Computed values

N₂O(ads) → N₂(ads) + O(ads) on acetylacetonate-covered Ir(111) (3.1 ligands/nm²), 1.61 nm² cell, acac: acetylacetonate by RPBE//rev-vdW-DF2 (remark: the layer rearranges into a lower form than its reference; the layer has a lower arrangement that the search missed; the search may have missed a lower arrangement of the layer) -> reverse activation barrier from the separately adsorbed products 1.63 eV
reaction SiCl* + H* → HCl* + Si* on Si-terminated tetragonal MoSi2(112) precovered with 14.5 O per nm², surface cell area 1.24 nm² by RPBE//rev-vdW-DF2 (remark: the surface itself rearranges; the layer rearranges into a higher form than its reference, and a lower one may exist; the layer has a lower arrangement that the search missed; the barrier may be too high, as the path starts above the reactants' lowest state; may include a further rebuilding of the surface) -> reverse activation barrier from the separately adsorbed products 2.18 eV
reaction SiH4* → SiH3* + H* on Si-terminated IrSi(011) (axes b < a < c) precovered with 4.4 PF3 per nm², surface cell area 1.57 nm² by rev-vdW-DF2 (remark: this method missed its lab check on clean surfaces' barriers; an adsorbed state may be short-lived; the saddle is mainly another motion than the bond's breaking) -> reverse activation barrier from the separately adsorbed products 0.81 eV
AlH(CH₃)₂* dissociation to AlH(CH₃)* + CH₃* on Sc-precovered Al₃Sc(111) (Al/Sc termination, 10.3 Sc adatoms nm⁻²), surface cell area 1.16 nm² by RPBE//rev-vdW-DF2 (remark: an adsorbed state may be short-lived; the program warned about an electronic state; further bonds break past the saddle) -> reverse activation barrier from the separately adsorbed products 0.37 eV
reaction SiH3Cl* → SiH3* + Cl* on Ni-terminated δ-Ni2Si(100) (axes b < a < c) precovered with 5.7 Cl per nm², surface cell area 1.05 nm² by optB88-vdW//rev-vdW-DF2 (remark: the same calculation in rev-vdW-DF2 missed its lab check on clean surfaces' barriers; the barrier may be too high, as the path starts above the reactants' lowest state) -> reverse activation barrier from the separately adsorbed products 0.42 eV, E_TS relative to the gas-phase reactant -0.98 eV, transition-state destabilisation relative to the clean surface, both energies referenced to the gas (positive = less stable) 0.08 eV
dissociation of adsorbed CH₃CH₂I into adsorbed C₂H₅ and I on O-precovered Ru(0001) (9.8 O atoms per nm²), surface cell area 1.02 nm² by optB88-vdW//rev-vdW-DF2 (remark: the same calculation in rev-vdW-DF2 missed its lab check on clean surfaces' barriers; the layer rearranges into a higher form than its reference, and a lower one may exist; a structure isn't fully relaxed) -> reverse activation barrier from the separately adsorbed products 1.16 eV
the reaction RhCl(CO)* → RhCl* + CO* on Si-terminated MnP-type RhSi(011) (axes b < a < c) precovered with 15.2 Si per nm², 1.58 nm² cell by r2SCAN+rVV10//rev-vdW-DF2 (remark: the same calculation in rev-vdW-DF2 missed its lab check on clean surfaces' barriers; the surface itself rearranges; the barrier may be too high, as the path starts above the reactants' lowest state) -> reverse activation barrier from the separately adsorbed products 0.70 eV
formation of SiH₃SiH₂SiH₂* and H* from Si₃H₈* on the Ni/Si-terminated NiSi(111) slab with Cl preadsorbed at an areal density of 6.9 nm⁻², surface cell area 1.16 nm² by optB88-vdW//rev-vdW-DF2 (remark: the same calculation in rev-vdW-DF2 missed its lab check on clean surfaces' barriers; the layer rearranges into a higher form than its reference, and a lower one may exist) -> reverse activation barrier from the separately adsorbed products 0.53 eV